Ba2YTaO6 (barium yttrium tantalate) [I4/m], W at the Ta position / r2SCAN with HSE06 band edges (remark: further charges may be stable) / charge-state transition level (+/0) referenced to the VBM 4.04 eV / charge-state transition level (+/0) under the CBM 1.02 eV / charge-state transition level (0/-) referenced to the VBM 4.44 eV / charge-state transition level (0/-) under the CBM 0.62 eV / charge-state transition level (-/2-) referenced to the VBM 4.85 eV / charge-state transition level (-/2-) under the CBM 0.21 eV